{"compound": "Mg₃O₅Zn₂", "space_group": "C2/m", "system": "(100) face, film thickness 8.7 Å", "method": "MACE-MPA-0 (machine-learned potential)", "E_surf [J/m2]": 2.2}
{"compound": "Al₄AsGaP₄", "space_group": "Cm", "system": "silicon dopant on a phosphorus site (Si_P) (site 2 of 4), substitution level 1/12", "method": "RPBE", "remark": "doubtful: it includes the strain energy of another functional's geometry", "energy of substitution [eV]": 2.5}
{"compound": "Ni₂Ta", "system": "(110) slab, thickness: approx. 11 Å", "method": "PBE", "a-axis length [Å]": 4.491, "unit-cell edge length b [Å]": 7.891, "average nearest-neighbor distance [Å]": 2.534, "vertical height h between the lowest and highest atoms [Å]": 8.926}
{"compound": "C₃NbTa₂", "space_group": "P-3m1", "system": "neutral carbon self-interstitial (Cᵢ), supercell size: 24 atoms", "method": "PBEsol", "density of states within about 0.4 eV of the Fermi energy [states/eV per atom]": 0.319}
{"compound": "As₂GaIn", "space_group": "Cm", "system": "(010) face, film thickness 8.3 Å", "method": "PBE", "conduction band minimum below the vacuum level [eV]": 3.7}
{"compound": "Al₂InN₃", "space_group": "Cm", "system": "neutral missing aluminum atom (v_Al) (site 2 of 4), 36-atom supercell, referenced to the pure elements", "method": "SevenNet-l3i5+D3(BJ) (machine-learned potential)", "energy of formation [eV]": 9.7}
{"compound": "Cs₄HfI₁₂Zr", "space_group": "R-3m", "system": "neutral missing iodine atom (v_I) (next to 1 Hf), 36-atom supercell, referenced to the pure elements", "method": "PET-OMat-S (machine-learned potential)", "energy of formation [eV]": 2.0}
{"compound": "Co₄HfSi₄Zr", "space_group": "C2/m", "system": "(010) face, film thickness 3.7 Å", "method": "r2SCAN", "density of states within about 0.2 eV of the Fermi energy [states/eV per atom]": 0.763}
{"compound": "Sr2ZrTiO6", "space_group": "I4/m", "method": "PBE", "cell volume per atom [Å³ per atom]": 13}
{"compound": "GeO₄Si", "space_group": "P-42₁m", "system": "(100) face, film thickness 6.5 Å", "method": "SevenNet-l3i5 (machine-learned potential)", "E_surf [J/m2]": 0.9}
{"compound": "2H-SiC", "space_group": "P63mc", "system": "(10-10) surface, 10.7 Å film, hydrogen-capped", "method": "HSE06@PBE", "IP [eV]": 5.5}
{"compound": "Al₄As₅Ga", "space_group": "Imm2", "system": "(100) face, film thickness 8.0 Å", "method": "HSE06@PBE", "computed energy gap [eV]": 1.8}
{"compound": "Ge₃N₈Si₃", "space_group": "Pm", "system": "neutral silicon-on-nitrogen antisite (Si_N) (site 8 of 8), supercell size: 28 atoms", "method": "PBE+D3(BJ)", "remark": "doubtful: the moment doesn't fit the electron count, so bands are partly filled on this k-mesh", "computed largest energy gap near the Fermi level [eV]": 2.452, "computed HOMO-LUMO gap [eV]": 0.000}
{"compound": "4H hexagonal Ag", "system": "(0001) face, film thickness 7.1 Å", "experiment": "Ag (Fm-3m): mean surface energy = 1.13 J/m²", "method": "EAM (force field)", "E_surf [J/m2]": 0.6}
{"compound": "CdI2-type I₂Mg", "space_group": "P-3m1", "system": "two-dimensional crystal, 2 layers thick", "method": "HSE06@PBE", "computed direct gap E_g,dir [eV]": 4.921}
{"compound": "GeSSe₇Sn₃", "space_group": "Pm", "system": "two-dimensional crystal, 2 layers thick", "method": "PBE0@PBE", "remark": "doubtful", "conduction band minimum below the vacuum level [eV]": 5.0}
{"compound": "SrAs2O6", "space_group": "P-31m", "system": "Ge substituting for As, 1 in 6", "method": "PBEsol", "a-axis length [Å]": 4.918, "lattice parameter c [Å]": 5.433, "doped-site bond distance d_avg, averaged over the 6 nearest neighbours [Å]": 1.906, "volumetric strain based on volume per atom [%]": 0.573}
{"compound": "Cl₃CsMn", "space_group": "R3m", "system": "neutral missing cesium atom (v_Cs) (site 3 of 3), supercell size: 30 atoms", "method": "PBEsol", "mean outward relaxation of the nearest neighbours around the defect [Å]": 0.037, "largest displacement of a host atom [Å]": 0.195}
{"compound": "1T-Se₂Sn", "system": "two-dimensional crystal, 5 layers thick", "method": "r2SCAN", "IP [eV]": 6.1}
{"compound": "HfZr", "space_group": "P-6m2", "system": "scandium dopant on a zirconium site (Sc_Zr), substitution level 1/18", "method": "PET-OMat-S (machine-learned potential)", "energy of substitution [eV]": -0.1}
{"compound": "LaO₆ScY₂", "space_group": "R3", "method": "SevenNet-l3i5+D3(BJ) (machine-learned potential)", "G_Hill [GPa]": 58.81, "E_VRH [GPa]": 153.7, "second-order elastic constant C11 [GPa]": 258.6, "second-order elastic constant C12 [GPa]": 129.9, "second-order elastic constant C13 [GPa]": 84.67, "second-order elastic constant C33 [GPa]": 146.4}
{"compound": "As₃Cd₂Na₅", "space_group": "I4/mmm", "system": "barium dopant on a sodium site (Ba_Na) (11-fold site), x_Ba = 10%", "method": "rev-vdW-DF2", "density of states within about 0.4 eV of the Fermi energy [states/eV per atom]": 0.170}
{"compound": "CSi₅", "space_group": "P3m1", "system": "arsenic dopant on a silicon site (As_Si) (site 2 of 5), substitution level 1/20", "method": "PBE", "density of states within about 0.4 eV of the Fermi energy [states/eV per atom]": 0.155}
{"compound": "S₂Se₂SnTa", "space_group": "Pm", "method": "PBE+D3(BJ)", "density of states within about 0.2 eV of the Fermi energy [states/eV per atom]": 0.390}
{"compound": "CdS₃Zn₂", "space_group": "I-4m2", "system": "(100) face, film thickness 5.9 Å", "method": "HSE06@PBE", "conduction band minimum below the vacuum level [eV]": 3.6}
{"compound": "Sc3GaBAl3N8", "space_group": "Pm", "method": "mBJ", "electron effective mass m* [m_0]": 0.37}
{"compound": "ReTi", "system": "(010) slab, ~9 Å thick ({110} of the parent cubic lattice), outermost Ti replaced by Nb", "method": "LDA", "computed energy gap [eV]": 0.0}
{"compound": "NiPt", "system": "(100) slab, approximately 9 Å thick, {111} in cubic notation", "method": "LDA", "vacuum work function [eV]": 5.8}
{"compound": "zincblende GaSb", "space_group": "F-43m", "method": "SCAN", "computed HOMO-LUMO gap [eV]": 0.076}
{"compound": "CdTe", "space_group": "Imm2", "system": "Sb substituting for Te, under +1% of biaxial strain in the (110) plane, 1 in 16", "method": "PBEsol+D3(BJ)", "remark": "doubtful: it includes the strain energy of another functional's geometry", "energy of substitution [eV]": 1.5}
{"compound": "BC₅Li", "space_group": "Amm2", "system": "nickel dopant on a lithium site (Ni_Li), x_Ni = 25%", "method": "BLYP", "density of states within about 0.4 eV of the Fermi energy [states/eV per atom]": 0.113, "spin polarization near the Fermi level [%]": -34.74, "cell spin magnetic moment [μB]": 0.598, "max. atomic spin moment m_s [μB]": 0.470}
{"compound": "Mo₃S₇SeW", "space_group": "P3m1", "system": "rhenium dopant on a molybdenum site (Re_Mo) (site 3 of 3), x_Re = 11.1%", "method": "rev-vdW-DF2", "remark": "doubtful", "cell spin magnetic moment [μB]": 0.106, "max. atomic spin moment m_s [μB]": 0.061}